First-principles data

Task: estimate the r2SCAN result for La6Al2CO (Fm-3m).
Answer: principal component of the electric field gradient at the oxygen site 0.00 ×10²¹ V/m²

Q: What does r2SCAN give for MgIr6Si4 (P-6m2)?
A: The principal component of the electric field gradient at the magnesium site is -0.71 ×10²¹ V/m², the electric field gradient asymmetry η at the magnesium nucleus is 0.00, the modulus of the magnesium nuclear quadrupole coupling e²Qq/h is 3.41 MHz and the highest Mg NQR frequency is 1.02 MHz.

Task: estimate the r²SCAN+rVV10 result for Rb2InBr3 (C2/c).
Answer: principal component of the electric field gradient at the rubidium site -1.59 ×10²¹ V/m², electric field gradient asymmetry η at the rubidium nucleus 0.90, modulus of the rubidium nuclear quadrupole coupling e²Qq/h 5.12 MHz, highest Rb NQR frequency 2.88 MHz, principal component of the electric field gradient at the indium site -6.74 ×10²¹ V/m² and electric field gradient asymmetry η at the indium nucleus 0.04

Task: estimate the r²SCAN+rVV10 result for RhBi4 (P4/nbm).
Answer: principal component of the electric field gradient at the rhodium site -2.74 ×10²¹ V/m², electric field gradient asymmetry η at the rhodium nucleus 0.00, principal component of the electric field gradient at the bismuth site -19.0 ×10²¹ V/m², electric field gradient asymmetry η at the bismuth nucleus 0.38, modulus of the bismuth nuclear quadrupole coupling e²Qq/h 194 MHz and highest Bi NQR frequency 31.9 MHz

Task: estimate the r2SCAN result for Cu4SnGe (Cmcm).
Answer: principal component of the electric field gradient at the tin site -14.8 ×10²¹ V/m², electric field gradient asymmetry η at the tin nucleus 0.12, principal component of the electric field gradient at the germanium site 4.06 ×10²¹ V/m², electric field gradient asymmetry η at the germanium nucleus 0.34, modulus of the germanium nuclear quadrupole coupling e²Qq/h 19.3 MHz and highest Ge NQR frequency 3.18 MHz

Task: estimate the r²SCAN+rVV10 result for Mn2Se3 (R-3m).
Answer: principal component of the electric field gradient at the manganese site 1.05 ×10²¹ V/m², electric field gradient asymmetry η at the manganese nucleus 0.00, modulus of the manganese nuclear quadrupole coupling e²Qq/h 8.34 MHz and highest Mn NQR frequency 2.50 MHz

Task: estimate the r2SCAN result for MgAuGa (Pnma).
Answer: principal component of the electric field gradient at the magnesium site 0.88 ×10²¹ V/m², electric field gradient asymmetry η at the magnesium nucleus 0.23, modulus of the magnesium nuclear quadrupole coupling e²Qq/h 4.21 MHz, highest Mg NQR frequency 1.25 MHz, principal component of the electric field gradient at the gallium site -4.36 ×10²¹ V/m² and electric field gradient asymmetry η at the gallium nucleus 0.67

Task: estimate the r²SCAN+rVV10 result for Y8Sn3AsTe4 (R-3m).
Answer: principal component of the electric field gradient at the tin site 1.21 ×10²¹ V/m², electric field gradient asymmetry η at the tin nucleus 0.53, principal component of the electric field gradient at the arsenic site 1.84 ×10²¹ V/m², electric field gradient asymmetry η at the arsenic nucleus 0.00, modulus of the arsenic nuclear quadrupole coupling e²Qq/h 13.8 MHz and highest As NQR frequency 6.91 MHz

Task: estimate the r²SCAN+rVV10 result for Cd2GeCl6 (P-31m).
Answer: principal component of the electric field gradient at the chlorine site -2.77 ×10²¹ V/m², electric field gradient asymmetry η at the chlorine nucleus 0.13, modulus of the chlorine nuclear quadrupole coupling e²Qq/h 5.48 MHz and highest Cl NQR frequency 2.75 MHz

Task: estimate the r²SCAN+rVV10 result for C14H12BrNO4 (C2).
Answer: principal component of the electric field gradient at the nitrogen site 3.07 ×10²¹ V/m², electric field gradient asymmetry η at the nitrogen nucleus 0.35, modulus of the nitrogen nuclear quadrupole coupling e²Qq/h 1.52 MHz, highest N NQR frequency 1.27 MHz, principal component of the electric field gradient at the bromine site 72.1 ×10²¹ V/m² and electric field gradient asymmetry η at the bromine nucleus 0.07

Q: What does r2SCAN give for Mg6CuAg (I4/mmm)?
A: The principal component of the electric field gradient at the copper site is 0.78 ×10²¹ V/m², the electric field gradient asymmetry η at the copper nucleus is 0.00, the modulus of the copper nuclear quadrupole coupling e²Qq/h is 4.14 MHz, the highest Cu NQR frequency is 2.07 MHz, the principal component of the electric field gradient at the silver site is 1.96 ×10²¹ V/m² and the electric field gradient asymmetry η at the silver nucleus is 0.00.

Q: What does r2SCAN give for La2MgAlO6 (R-3)?
A: The principal component of the electric field gradient at the lanthanum site is 6.70 ×10²¹ V/m², the electric field gradient asymmetry η at the lanthanum nucleus is 0.00, the modulus of the lanthanum nuclear quadrupole coupling e²Qq/h is 33.4 MHz, the highest La NQR frequency is 7.15 MHz, the principal component of the electric field gradient at the magnesium site is 0.40 ×10²¹ V/m² and the electric field gradient asymmetry η at the magnesium nucleus is 0.00.

Q: What does r²SCAN+rVV10 give for GeVTe4 (Cmc21)?
A: The principal component of the electric field gradient at the germanium site is -10.6 ×10²¹ V/m², the electric field gradient asymmetry η at the germanium nucleus is 0.29, the modulus of the germanium nuclear quadrupole coupling e²Qq/h is 50.3 MHz, the highest Ge NQR frequency is 8.33 MHz, the principal component of the electric field gradient at the vanadium site is 3.25 ×10²¹ V/m² and the electric field gradient asymmetry η at the vanadium nucleus is 0.31.

Q: What does r2SCAN give for Mg4RhPdSi2 (P-6m2)?
A: The principal component of the electric field gradient at the rhodium site is 4.43 ×10²¹ V/m², the electric field gradient asymmetry η at the rhodium nucleus is 0.00, the principal component of the electric field gradient at the palladium site is 6.90 ×10²¹ V/m², the electric field gradient asymmetry η at the palladium nucleus is 0.00, the modulus of the palladium nuclear quadrupole coupling e²Qq/h is 110 MHz and the highest Pd NQR frequency is 33.0 MHz.

Task: estimate the r2SCAN result for V2Rh9Al (P4/mmm).
Answer: principal component of the electric field gradient at the vanadium site 0.30 ×10²¹ V/m², electric field gradient asymmetry η at the vanadium nucleus 0.00, modulus of the vanadium nuclear quadrupole coupling e²Qq/h 0.377 MHz, highest V NQR frequency 0.081 MHz, principal component of the electric field gradient at the aluminum site 0.30 ×10²¹ V/m² and electric field gradient asymmetry η at the aluminum nucleus 0.00

Q: What does r2SCAN give for Ca2RuNbO6 (P21/m)?
A: The principal component of the electric field gradient at the ruthenium site is 3.69 ×10²¹ V/m², the electric field gradient asymmetry η at the ruthenium nucleus is 0.24, the modulus of the ruthenium nuclear quadrupole coupling e²Qq/h is 41.0 MHz, the highest Ru NQR frequency is 12.2 MHz, the principal component of the electric field gradient at the niobium site is 5.08 ×10²¹ V/m² and the electric field gradient asymmetry η at the niobium nucleus is 0.19.

Task: estimate the r2SCAN result for BaSiH6 (R-3m).
Answer: principal component of the electric field gradient at the barium site -1.32 ×10²¹ V/m², electric field gradient asymmetry η at the barium nucleus 0.00, modulus of the barium nuclear quadrupole coupling e²Qq/h 7.55 MHz, highest Ba NQR frequency 3.77 MHz, principal component of the electric field gradient at the silicon site -1.12 ×10²¹ V/m² and electric field gradient asymmetry η at the silicon nucleus 0.00

Q: What does r2SCAN give for Ag2PdF4 (I4/mmm)?
A: The principal component of the electric field gradient at the silver site is 0.97 ×10²¹ V/m², the electric field gradient asymmetry η at the silver nucleus is 0.00, the principal component of the electric field gradient at the fluorine site is 11.1 ×10²¹ V/m² and the electric field gradient asymmetry η at the fluorine nucleus is 0.36.

Task: estimate the r²SCAN+U result for NiCoP2O7 (C2).
Answer: principal component of the electric field gradient at the nickel site 3.07 ×10²¹ V/m², electric field gradient asymmetry η at the nickel nucleus 0.19, modulus of the nickel nuclear quadrupole coupling e²Qq/h 12.0 MHz, highest Ni NQR frequency 6.06 MHz, principal component of the electric field gradient at the cobalt site 8.96 ×10²¹ V/m² and electric field gradient asymmetry η at the cobalt nucleus 0.13

Task: estimate the r2SCAN result for Ca2IrCu (P4/mmm).
Answer: principal component of the electric field gradient at the calcium site -0.40 ×10²¹ V/m², electric field gradient asymmetry η at the calcium nucleus 0.00, modulus of the calcium nuclear quadrupole coupling e²Qq/h 0.396 MHz, highest Ca NQR frequency 0.085 MHz, principal component of the electric field gradient at the copper site -0.16 ×10²¹ V/m² and electric field gradient asymmetry η at the copper nucleus 0.00

Q: What does r2SCAN give for SrY3Ag4 (P4/mmm)?
A: The principal component of the electric field gradient at the strontium site is -0.48 ×10²¹ V/m², the electric field gradient asymmetry η at the strontium nucleus is 0.00, the modulus of the strontium nuclear quadrupole coupling e²Qq/h is 3.51 MHz, the highest Sr NQR frequency is 0.584 MHz, the principal component of the electric field gradient at the silver site is 3.17 ×10²¹ V/m² and the electric field gradient asymmetry η at the silver nucleus is 0.68.

Task: estimate the r2SCAN result for LaYMg2Ni8 (R3m).
Answer: principal component of the electric field gradient at the lanthanum site -0.01 ×10²¹ V/m², principal component of the electric field gradient at the yttrium site -0.05 ×10²¹ V/m² and electric field gradient asymmetry η at the yttrium nucleus 0.00

Q: What does r²SCAN+U give for KCoO2 (I-42d)?
A: The principal component of the electric field gradient at the potassium site is 1.31 ×10²¹ V/m², the electric field gradient asymmetry η at the potassium nucleus is 0.00, the modulus of the potassium nuclear quadrupole coupling e²Qq/h is 1.91 MHz, the highest K NQR frequency is 0.953 MHz, the principal component of the electric field gradient at the cobalt site is -13.3 ×10²¹ V/m² and the electric field gradient asymmetry η at the cobalt nucleus is 0.00.

Q: What does r2SCAN give for Rb2MoAs2O9 (P-1)?
A: The principal component of the electric field gradient at the molybdenum site is 8.06 ×10²¹ V/m², the electric field gradient asymmetry η at the molybdenum nucleus is 0.98, the modulus of the molybdenum nuclear quadrupole coupling e²Qq/h is 4.29 MHz and the highest Mo NQR frequency is 1.14 MHz.